Calculations on Zr4Se3S in I4mm with HSE yield a theoretical band gap of 0.00 eV.
Calculations on orthorhombic chlorine in Cmce (at 4 GPa) with HISS yield a theoretical band gap of 4.95 eV.
When PtSe2 (1T, P-3m1) is measured, the band gap is 0.62 eV (film, bilayer, scanning tunneling spectroscopy). With rVV10, we obtain for 1T-PtSe2 in P-3m1 (+1.5% shear strain between [11-20] and [0001]) a theoretical band gap of 0.00 eV.
With HSE, we obtain for CdBiO2Cl in P21/m a theoretical band gap of 4.13 eV.
Calculations on tetragonal Cl5Cs2In in I4mm with DD-r²SCANH yield a theoretical band gap of 7.12 eV.
Calculations on Ca2PtNiGe2 in P-4m2 with HISS yield a theoretical band gap of 0.00 eV.
Calculations on triclinic FLaO3Se in P-1 (-3% uniaxial strain along [001]) with M08-SO yield a theoretical band gap of 8.41 eV.
Calculations on cubic ordered LaSe0.75S0.25 in Pm-3m (on the lattice of Y4Se3S) with GGA-PBEsol yield a theoretical band gap of 0.00 eV.